| compound | case | method | remark | result |
|---|---|---|---|---|
| a-InGaZnO (In:Ga:Zn = 1:2:1) | Zn atom (bonded to 4 O; 2.72 Å from the defect) at an O vacancy holding two H (charge 0; as two H on metals; the missing O was bonded to 3 In; nearest metals In at 2.1 Å, In at 2.1 Å, In at 2.1 Å, Ga at 3.2 Å and Zn at 3.7 Å) | LAK on r²SCAN geometries | such values missed their lab check; a learned potential made the glass | ⁶⁷Zn NQCC (C_Q) -24.5 MHz |
| a-InGaZnO (In:Ga:Zn = 2:1:2) | Zn atom (bonded to 4 O at 1.95 to 2.02 Å), defect-free, quenched sample 3 | HSE06 on r²SCAN geometries | such values missed their lab check; a learned potential made the glass; the sign means little, as η is near 1 | ⁶⁷Zn NQCC (C_Q) -14.6 MHz |
| amorphous In-Ga-Zn oxide (In:Ga:Zn = 1:3:2) | Zn atom (bonded to 4 O at 1.87 to 2.03 Å), defect-free, quenched sample 5 | r2SCAN meta-GGA | such values missed their lab check; a learned potential made the glass | ⁶⁷Zn NQCC (C_Q) -16.5 MHz; asymmetry parameter η of the electric field gradient tensor 0.56 |
| amorphous oxide of In and Zn in the atomic ratio 1:3 | Zn atom (bonded to 4 O at 1.93 to 2.04 Å), defect-free, quenched sample 1 | r2SCAN meta-GGA | such values missed their lab check; a learned potential made the glass | ⁶⁷Zn NQCC (C_Q) 23.1 MHz; asymmetry parameter η of the electric field gradient tensor 0.65 |
| amorphous InGaZnO$_{4}$ | Zn atom (bonded to 5 O; 3.69 Å from the defect) at interstitial H (charge -1; as H on metal; nearest metals In at 1.9 Å, Ga at 2.0 Å, Zn at 2.6 Å, Ga at 3.1 Å and Zn at 3.4 Å) | HSE06 on r²SCAN geometries | such values missed their lab check; a learned potential made the glass; usually not the lowest form at this charge; the sign means little, as η is near 1 | ⁶⁷Zn NQCC (C_Q) 18.5 MHz |
| a-InGaZnO (In:Ga:Zn = 2:1:3) | Zn atom (bonded to 4 O; 3.63 Å from the defect) at an O vacancy (charge 0; the missing O was bonded to 2 In, 1 Ga and 1 Zn; nearest metals In at 1.9 Å, In at 2.2 Å, Ga at 2.4 Å, Zn at 3.0 Å and Zn at 3.4 Å) | r2SCAN meta-GGA | such values missed their lab check; a learned potential made the glass; includes a lasting rearrangement of the glass; the sign means little, as η is near 1 | ⁶⁷Zn NQCC (C_Q) 12.8 MHz; asymmetry parameter η of the electric field gradient tensor 0.90 |
| amorphous oxide of Ga and Zn in the atomic ratio 1:2 | Zn atom (bonded to 4 O; to 5 O without the defect; 2.23 Å from the defect) at an O vacancy (charge 0; the missing O was bonded to 1 Ga and 2 Zn; nearest metals Zn at 1.4 Å, Ga at 1.5 Å, Zn at 2.2 Å, Ga at 3.2 Å and Ga at 3.5 Å) | LAK on r²SCAN geometries | such values missed their lab check; a learned potential made the glass | ⁶⁷Zn NQCC (C_Q) 47.8 MHz |
| amorphous oxide of Ga and Zn in the atomic ratio 2:1 | Zn atom (bonded to 4 O; 2.67 Å from the defect) at interstitial H (charge -1; as H on metal; nearest metals Ga at 1.6 Å, Ga at 1.9 Å, Ga at 2.6 Å, Zn at 2.7 Å and Zn at 3.2 Å) | r2SCAN meta-GGA | such values missed their lab check; a learned potential made the glass; usually not the lowest form at this charge | ⁶⁷Zn NQCC (C_Q) 15.6 MHz; asymmetry parameter η of the electric field gradient tensor 0.58 |
| amorphous In-Ga-Zn oxide (In:Ga:Zn = 2:1:1) | Zn atom (neighbours O at 1.91, 1.93 and 1.99 Å; H at 1.66 Å; nearest metal Zn at 2.74 Å; 1.66 Å from the defect) at an O vacancy holding one H (charge -1; as H on metal; the missing O was bonded to 2 In and 2 Zn; nearest metals Zn at 1.5 Å, Zn at 2.1 Å, In at 2.5 Å, In at 2.5 Å and In at 2.9 Å) | HSE06 on r²SCAN geometries | such values missed their lab check; a learned potential made the glass; it may ionize in a larger cell; metals trap two of the electrons, and in HSE06 such forms are almost never as stable as charge +1; includes a lasting rearrangement of the glass; the sign means little, as η is near 1 | ⁶⁷Zn NQCC (C_Q) 6.7 MHz; asymmetry parameter η of the electric field gradient tensor 0.91 |
| a-InGaZnO (In:Ga:Zn = 5:1:3) | Zn atom (bonded to 3 O; to 4 O without the defect; 2.32 Å from the defect) at an O vacancy holding one H (charge +1; as H on metal; the missing O was bonded to 1 Ga and 2 Zn; nearest metals Ga at 1.8 Å, Zn at 2.0 Å, Zn at 2.3 Å, Zn at 2.9 Å and Zn at 3.2 Å) | LAK on r²SCAN geometries | such values missed their lab check; a learned potential made the glass | ⁶⁷Zn NQCC (C_Q) 47.2 MHz |
| amorphous In-Ga-Zn oxide (In:Ga:Zn = 1:1:2) | Zn atom (bonded to 4 O at 1.91 to 2.11 Å), defect-free, quenched sample 6 | r²SCAN with semicore states | such values missed their lab check; a learned potential made the glass | ⁶⁷Zn NQCC (C_Q) 23.8 MHz |
| amorphous Ga-Zn oxide (Ga:Zn = 1:1) | Zn atom (bonded to 4 O; to 5 O without the defect; 3.59 Å from the defect) at an O vacancy holding one H (charge +1; as H on metal; the missing O was bonded to 1 Ga and 3 Zn; nearest metals Zn at 1.7 Å, Zn at 1.8 Å, Zn at 2.6 Å, Ga at 3.2 Å and Ga at 3.2 Å) | r2SCAN meta-GGA | such values missed their lab check; a learned potential made the glass; includes a lasting rearrangement of the glass | ⁶⁷Zn NQCC (C_Q) 20.1 MHz; asymmetry parameter η of the electric field gradient tensor 0.49 |
| amorphous oxide of Ga and Zn in the atomic ratio 5:1 | Zn atom (bonded to 4 O; to 5 O without the defect; 2.69 Å from the defect) at an O vacancy (charge +2; the missing O was bonded to 2 Ga and 2 Zn; nearest metals Ga at 2.2 Å, Ga at 2.4 Å, Zn at 2.5 Å, Zn at 2.7 Å and Ga at 3.0 Å) | LAK on r²SCAN geometries | such values missed their lab check; a learned potential made the glass; includes a lasting rearrangement of the glass | ⁶⁷Zn NQCC (C_Q) 41.3 MHz |
| amorphous oxide of In and Zn in the atomic ratio 1:1 | Zn atom (bonded to 3 O; to 4 O without the defect; 1.69 Å from the defect) at an O vacancy (charge 0; the missing O was bonded to 1 In and 3 Zn; nearest metals In at 1.7 Å, Zn at 1.7 Å, Zn at 1.7 Å, Zn at 2.6 Å and Zn at 3.3 Å) | LAK on r²SCAN geometries | such values missed their lab check; a learned potential made the glass | ⁶⁷Zn NQCC (C_Q) -21.6 MHz |
| amorphous In-Ga-Zn oxide (In:Ga:Zn = 3:1:2) | Zn atom (bonded to 4 O at 1.89 to 2.08 Å), defect-free, quenched sample 1 | LAK on r²SCAN geometries | such values missed their lab check; a learned potential made the glass | ⁶⁷Zn NQCC (C_Q) -26.8 MHz |
| a-InGaZnO (In:Ga:Zn = 5:1:6) | Zn atom (bonded to 4 O at 1.92 to 2.01 Å), defect-free, quenched sample 1 | r²SCAN with semicore states | such values missed their lab check; a learned potential made the glass | ⁶⁷Zn NQCC (C_Q) 18.1 MHz |